Simulation summary

1. Ge1 Hf1 O8 Si2 (C222, No. 21): MACE-MPA-0 (machine-learned potential) cell volume per atom 11 A^3/atom
2. CsCl-type ruthenium monoaluminide, at a pressure of 6 GPa: LAK (remark: without LO-TO splitting) highest Γ-point phonon frequency 332 cm^-1